First-principles data

Formula & Theory & Remark & Result \\
\hline
ζ-Fe2N-type W2C(101) on t-ZrO2(101) & r²SCAN+rVV10 with HSE06 band edges & this method failed a lab check: a barrier's change between two metals on one substrate & electron barrier 1.61 eV; hole barrier 4.08 eV \\
In(101) on ZrO2(001) (baddeleyite structure) & r²SCAN+rVV10 with HSE06 band edges & - & electron barrier 0.962 eV \\
P4/mmm MnIr(112) on P-4m2 HgCdTe2(112) [zincblende (110)] & r²SCAN+rVV10 with HSE06 band edges & this method failed a lab check: a barrier's change between two metals on one substrate & electron barrier -0.411 eV; hole barrier 0.844 eV \\
body-centered cubic Nb(111) on orthorhombic BaCu2S2(001) & r²SCAN+rVV10 with HSE06 band edges & this method failed a lab check: a barrier's change between two metals on one substrate & electron barrier 1.35 eV; hole barrier 0.678 eV \\